Simulation summary

## missing O atom with 2 H atoms added, near the boundary of amorphous Al2O3 on amorphous InGaZnO4, z = 6.6 Å into amorphous InGaZnO4, with z = 0 at interface 2
HISS results
remark: one site in one model; includes a wider rearrangement of the stack; not checked against measurements
total detachment energy of 2 H to free atoms, Fermi level at the conduction band edge of amorphous InGaZnO4: 4.81 eV

## amorphous Si3N4, surface groups: 4.3 NH2/nm² + 4.3 NH/nm², reaction N-H* + MoCl5 → N-MoCl4* + HCl at a full inhibitor layer of 1,2,4-triazole (bound by triazole + NH2* → C2H2N3* + NH3; 3.4 per nm²), simulation cell cross-section 1.16 nm²
rev-vdW-DF2//r2SCAN+rVV10 results
remark: not checked against measurements; its edge-sharing tetrahedra may be unusually reactive; one patch of a glass that a learned potential made; the slab has a lower form
E_TS − E(separated reactants): 1.56 eV
activation barrier from the adsorbed state: 2.94 eV
ΔE_TS, inhibited minus uninhibited surface, each at its best site: 2.39 eV
adsorbed-product state energy with respect to the isolated reactants: 0.59 eV
reaction energy from the separated reactants to the separated products: 0.23 eV

## alpha-gallium nitride, Sn at the Ga position neighboring a H interstitial defect, charge 0, Cs symmetry, local vibrational mode: the highest of 3, mainly a stretch of Sn-H
r2SCAN results
fraction of the mode's kinetic energy localized on the defect's H atom: 0.98
tilt of the defect H atom's oscillation direction away from the c-axis: 73 °

## amorphous InGaZnO4 (cooled at 270 K/ps), O atom (bonded to 2 Ga and 1 Zn; 3.94 Å from the defect) at an O vacancy holding one H (charge +1; as H on metal; the missing O was bonded to 2 In, 1 Ga and 1 Zn; nearest metals Ga at 1.8 Å, In at 2.2 Å, In at 2.3 Å, Zn at 2.4 Å and In at 3.6 Å)
r2SCAN results
remark: such values missed their lab check; a learned potential made the glass
¹⁷O NMR quadrupolar coupling parameter C_Q: 5.73 MHz
quadrupolar asymmetry: 0.41

## Zn(C2H5)2 adsorbate on the bare Rh(111) surface, coverage 1.01 per nm², reacted: split into ZnC2H5 (on Rh) and C2H5 (on Rh), 1 Zn-C bond opened
r2SCAN+rVV10 results
shortest Zn(adsorbate)-Rh(surface) bond length: 2.56 angstrom
shortest C(adsorbate)-Rh(surface) bond length: 2.10 angstrom
shortest H(adsorbate)-Rh(surface) bond length: 1.87 angstrom

## isolated Hf⁰–Pt⁰ atom pair, lowest-lying state found, measured from the free-atom dissociation limit
scalar-relativistic MP2 results
remark: not checked against measurements; lacks spin-orbit coupling, which matters here
energy relative to the separated atoms at R = 1.1 Å: 168.5 eV
energy relative to the separated atoms at R = 1.2 Å: 101.2 eV
energy relative to the separated atoms at R = 1.3 Å: 60.28 eV
energy relative to the separated atoms at R = 1.4 Å: 34.70 eV
energy relative to the separated atoms at R = 1.5 Å: 18.41 eV

## the reaction Pt(CH3C(O)CHC(CH2)O)(acac)* → Pt(acac)* + CH3C(O)CHC(CH2)O* on Si-terminated PtSi(011) (axes b < a < c), acac: acetylacetonate
harmonic transition-state theory on optB88-vdW//rev-vdW-DF2 results
remark: the same calculation in rev-vdW-DF2 missed its lab check on barriers; the barrier may be far too high, as the path may not begin at the reactant's lowest pose
log10 of the rate constant of the forward reaction in s⁻¹ at 200 °C: 8.6
log10 of the rate constant of the forward reaction in s⁻¹ at 300 °C: 9.5
log10 of the rate constant of the forward reaction in s⁻¹ at 400 °C: 10.1
log10(k_rev/s⁻¹) at 300 °C, per site at unit coverages: 0.7

## bare α-Al2O3(0001), surface Al atom (bonded to 3 O, and to O of the adsorbate; 0.3 Å above the adsorbate-free surface's top heavy atom) beside intact adsorbed EtOH, coverage 0.73 per nm²
HSE06 ΔSCF on r2SCAN+rVV10 geometries results
remark: its calibration, in a metal, may not carry over
Al 2p3/2 BE (vs. E_vac of the adsorbate-free surface, one-point calibration to experiment): 78.55 eV

## reaction TiBr4* + SiCl3* → TiBr3* + SiBrCl3* on Si-terminated C49-TiSi2(021) (axes a < c < b)
rev-vdW-DF2 results
remark: this method puts whole depositions too far uphill; the surface itself rearranges
reaction energy for separately adsorbed reactants and products: -0.23 eV

## freestanding (110)-oriented rutile TiO2 (P42/mnm) film 4 cation layers thick, 2×1 cell, with 2 × (O replaced by 2 F) on each face per 38 Å² cell
LDA on r2SCAN+rVV10 geometries results
remark: not checked against measurements; these methods wrongly put other TiO2 phases below rutile
energy relative to the bulk rutile (P42/mnm) phase and free HF and H2O at 0 K: -129.3 meV per cation

## bilayer of α-In2Se3-type Ga2Se3 (fourfold side down) in AbBcA BaAcB stacking, sites labeled bottom to top, uppercase for anions and lowercase for cations
LDA results
remark: not checked against measurements; rough, as the gap is nearly or fully closed
vertical separation between the closest atomic planes of neighboring layers: 3.051 angstrom
potential step (top vacuum minus bottom vacuum): -2147.1 mV
interlayer shear frequency ω_S in the rigid-layer model: 13.1 cm-1
interlayer breathing mode frequency in the rigid-layer approximation: 23.3 cm-1

## Ta at the (11-22)[1-100] symmetric tilt grain boundary in hcp Ru, substituting for Ru, 1.06 solute atoms per nm²
LAK + Landauer transport results
remark: the same calculation in r2SCAN missed its lab check on pure metals' clean boundaries; may not be converged
increase in resistance-area product over the clean boundary: 0.064 fΩ m²
Sharvin-corrected specific resistance: 0.458 fΩ m²
mean electron reflection probability: 43.6 %
Landauer conductance per unit area: 0.9513 ×10¹⁵ S/m²

## Co(CH2CHCH2)(CO)2* on Si-terminated CoSi2(111)
rev-vdW-DF2 results
remark: some starts fell apart, so it may be short-lived
maximum C-C bond length within the adsorbate: 1.49 angstrom
r_max(C–O), adsorbate-internal bonds: 1.27 angstrom

## InAs (F-43m) at a substitutional Te doping level of 2.8×10²⁰ cm⁻³ (As-site dopant fraction x = 1.56%), periodically arranged neutral impurities, cell dimensions from r2SCAN+rVV10 for the undoped crystal, no spin-orbit interaction
TASK on r2SCAN geometries results
remark: not checked against measurements
impurity scattering potential for electrons (rms matrix element times cell volume) at q = 0.45 Å⁻¹ and 1.25 eV from the conduction band edge: 40 eV Å³

## Cu(111) (clean surface), reaction Ru(EtCp)2 → Ru(EtCp)* + EtCp* (Ru(EtCp)2 = bis(ethylcyclopentadienyl)ruthenium) at a full inhibitor layer of iodoethane (bound by EtI → C2H5* + I*; 2.7 per nm²), less one molecule per cell,, simulation cell cross-section 1.48 nm²
r2SCAN+rVV10 results
remark: not checked against measurements; an unconfirmed saddle; the inhibitors move aside, over an unknown barrier
E_TS − E(separated reactants): 1.38 eV
activation barrier from the adsorbed state: 2.50 eV
ΔE_TS, inhibited minus uninhibited surface, each at its best site: 1.52 eV

## gas-phase reaction AlCpCl2 → AlCpCl + Cl
ωB97M-V//PBE0-D3(BJ) results
remark: not checked against measurements
enthalpy change for the reaction at 298 K: 480.6 kJ/mol